At the r2SCAN level, Pt2MgLaGe2 (P-3m1, No. 164) shows a ρλ along the worst axis of 21.2 ×10⁻¹⁶ Ω m². According to r²SCAN+rVV10, AgO2F2 (C2/m, No. 12) has an electron effective mass along b of 1.3 m_e.